Calculated properties

formula, space group, system, experiment, functional, remark, result
BiSbTe3, #10, "Sr(Sb) defect, an ordered alloy", -, r2SCAN+rVV10 with HSE06 band edges + a hydrogenic model with r2SCAN's band mass, "an unsure finite-size correction; spin-orbit coupling matters here, and is left out; this method missed its lab check", (0/−) defect level above the top of the valence band 0.00 eV; (0/−) defect level below the bottom of the conduction band 0.60 eV
rutile GeO2, -, "Hg(Ge) defect, net spin 1 μB at charge +1 and 2 μB at charge 0", -, HISS, this method missed its lab check, (+/0) defect level above the top of the valence band 0.92 eV; (+/0) defect level below the bottom of the conduction band 4.12 eV
MgSe4Zn3, #215, "Br(Se) defect, an ordered alloy", -, r2SCAN with HSE06 band edges + a hydrogenic model with r2SCAN's band mass, the host's gap may be too narrow; this method missed its lab check, (+/0) defect level above the top of the valence band 2.61 eV; (+/0) defect level below the bottom of the conduction band 0.03 eV
free-standing single layer of 1T-PtSe2 with one adsorbed sulfur atom, -, -, -, HSE06, the carrier is lower when delocalised; such values missed their lab check, (0/−) defect level above the top of the valence band 2.38 eV; (0/−) defect level below the bottom of the conduction band -0.40 eV; (0/-1) charge transition level relative to the vacuum level -3.76 eV
cubic diamond (C), -, "H(i)–Sn(C) pair, net spin 0 μB at charge +1 and 1 μB at charge 0", -, r²SCAN, the pair isn't bound at some charges; this method missed its lab check, (+/0) defect level above the top of the valence band 2.20 eV; (+/0) defect level below the bottom of the conduction band 2.16 eV
GaSb, -, "v(Sb) defect, net spin 0 μB at charge +1 and 1 μB at charge 0", -, DD-r2SCAN, one charge is never the lowest (negative U), (+/0) defect level above the top of the valence band 0.39 eV; (+/0) defect level below the bottom of the conduction band 0.32 eV
an extra Rh atom in phosphosilicate glass with one P to eight Si, -, mean over cells' lowest sites, -, HSE06 on r2SCAN geometries, not checked against measurements; the glass is a bond-switching model; inside a band, (3+/2+) defect level above the top of the valence band -0.40 eV
beta-Si3N4, P63/m, "Al on Si's site next to C on N's site, in its lowest form at each charge", -, r²SCAN, one charge would lose its carrier to a band; not checked against measurements, (+/0) defect level above the top of the valence band -0.28 eV; pressure coefficient of ε(+1/0) − EV -1 meV/GPa; pressure coefficient of the energy separation from the (+1/0) level up to the CBM 16 meV/GPa
Si, -, "F(i)–Pt(Si) pair, net spin 1 μB at charge 0 and 0 μB at charge -1, in a metastable form at charge -1", -, r²SCAN, one charge would lose its carrier to a band; this method missed its lab check, (0/−) defect level above the top of the valence band 0.78 eV; (0/−) defect level below the bottom of the conduction band -0.01 eV
zinc-blende SZn, -, Te(S) defect, -, DD-RSH-CAM, -, (+/0) defect level above the top of the valence band 0.40 eV; (+/0) defect level below the bottom of the conduction band 3.69 eV
cubic BN, -, Pd(B) defect, -, DD-RSH-CAM, less sure for a partly filled d or f shell, (−/2−) defect level above the top of the valence band 5.03 eV; (−/2−) defect level below the bottom of the conduction band 1.51 eV; (2−/3−) defect level above the top of the valence band 6.13 eV; (2−/3−) defect level below the bottom of the conduction band 0.41 eV
InP, -, "Ni(In) defect, net spin 3 μB at charge 0 and 2 μB at charge -1", "InP (F-43m): defect level above the valence band = 0.48 eV (for Ni, first acceptor, substitutional, DLTS)", r²SCAN, this method missed its lab check, (0/−) defect level above the top of the valence band 0.38 eV; (0/−) defect level below the bottom of the conduction band 0.65 eV